DFT results

* Ga3InSeS3 (P3m1), neutral Se-site vacancy, supercell size: 32 atoms, reference: pure elements: PBE+D3(BJ) (remark: doubtful) E_f 2.64 eV